dimerized Si(100) (2×1) with a single F chemisorbed on every dimer atom, one impact of a neutral 50 eV Ar atom, angle of incidence 55° (normal = 0°), 1.84 Å from F 1.5 Å above the top and 1.23 Å from F 1.5 Å above the top, 0 K, depth below the topmost host atom, negative for positions above it | r2SCAN molecular dynamics (remark: one trajectory, not a mean) | total kinetic energy of the slab atoms after 421.3 fs: 10.17 eV | total kinetic energy of the slab atoms after 463.3 fs: 9.68 eV | total kinetic energy of the slab atoms after 505.3 fs: 9.58 eV